Task: estimate the r2SCAN ΔSCF on r2SCAN+rVV10 geometries result for an O atom (bonded to C, and to Zn of the surface; accepting an H bond from O) of intact adsorbed acetylacetone (enol) on bare zinc-blende ZnS(110) (coverage 0.82 per nm²) (remark: not checked against measurements).
Answer: initial-state part of the O 1s shift (relative to O bonded to C in gaseous Hacac) 2.03 eV

Task: estimate the PBEsol ΔSCF on HSE06 geometries result for an O atom (bonded to 2 Si at 1.60 to 1.71 Å with an angle of 140°; 3.0 Å from the defect's centre; 1.8 Å into the amorphous SiO2 from the interface) at interstitial O (charge -1; spin moment 1 μB; 4.1 Å into the amorphous SiO2 from the interface) in a stack of SiO2/Si(001) under 1.5% biaxial compressive strain (remark: atoms' shifts narrowly missed their lab check; one small model of the interface; includes a wider rearrangement of the stack; atoms move off their sites; a lower structure may be missing; not converged with the cell's size).
Answer: ΔEB^initial(O 1s) vs. the same atom without the defect -0.80 eV

Task: estimate the r2SCAN ΔSCF on r2SCAN+rVV10 geometries result for a surface O atom (bonded to H and 2 La, and to Al of the adsorbate; 0.2 Å above the adsorbate-free surface's top heavy atom) beside the adsorbed product of the step O-AlCl2* + H2O → O-AlCl(OH)* + HCl (earlier: AlCl3 monomer binds at O-H and loses Cl as HCl) on hydroxyl-terminated hexagonal La2O3(0001) with a surface OH density of 10.0 nm⁻² (coverage 0.83 per nm²) (remark: its lab check passed, but had no case like this; one of several forms of this termination; the surface is metastable, as it has a lower form; the substrate's O line converged slowly; the product may have lower forms).
Answer: O 1s BE shift from the substrate line (initial-state part only) 1.94 eV

Task: estimate the PBEsol ΔSCF on HSE06 geometries result for an O atom (bonded to 1 Si at 1.64 Å and 1 As at 1.83 Å with an angle of 110°; bonded to the added As; 0.9 Å into the amorphous Si3N4 from the interface) at a Si dangling bond (backed by two N and one O) with As in place of the Si (charge -1; spin moment 1 μB; 0.1 Å into the amorphous Si3N4 from the interface) in a stack of layer of SiO2 on top of Si3N4 (remark: atoms' shifts narrowly missed their lab check; one small model of the interface; includes this model's interface dipole).
Answer: initial-state O 1s CLS vs. the mean line of the defect-free a-SiO2 interior -0.83 eV and core-hole screening part of the oxygen 1s XPS peak shift from the mean position inside the defect-free amorphous SiO2 layer -1.27 eV

Task: estimate the PBEsol ΔSCF on HSE06 geometries result for an O atom (bonded to 2 Ge at 1.74 to 1.77 Å with an angle of 132°; 3.3 Å from the defect's centre; 0.6 Å into the amorphous GeO2 from the interface) at a Ge dangling bond (backed by three Ge) (charge 0; spin moment 1 μB; 0.9 Å into the Ge from the interface) in a stack of GeO2/Ge(110) (remark: atoms' shifts narrowly missed their lab check; one small model of the interface).
Answer: initial-state O 1s CLS vs. the mean line of the defect-free a-GeO2 interior -0.23 eV and core-hole screening part of the oxygen 1s XPS peak shift from the mean position inside the defect-free amorphous GeO2 layer -0.82 eV